| formula | space group | system | method | remark | surface energy γ [J m-2] |
|---|---|---|---|---|---|
| ScZr2C3 | I4/mmm | (001) face, 20.8 Å film | LDA | - | 2.03 |
| ZrMoN2 | P-6m2 | (11-20) face, 5.9 Å film | PBEsol | - | 2.38 |
| CoAl | R-3m | (10-10) face, 4.6 Å film | PET-OMat-S (machine-learned potential) | - | 1.58 |
| KNaGe7 | P3m1 | (11-20) face, 9.4 Å film | LDA | doubtful: it includes the strain energy of another functional's geometry | 0.56 |
| HfPtSi2 | Pmc2_1 | (010) face, 6.8 Å film | r2SCAN | doubtful: it includes the strain energy of another functional's geometry | 2.63 |
| Ti2WSi6 | C2/m | (001) face, 9.1 Å film | PBEsol | - | 2.04 |
| ZrHfC2 | R-3m | (10-10) face, 4.7 Å film | LDA | doubtful: it includes the strain energy of another functional's geometry | 4.28 |
| Nb2CN | C2/m | (010) face, 6.3 Å film | PET-OMat-S (machine-learned potential) | - | 2.37 |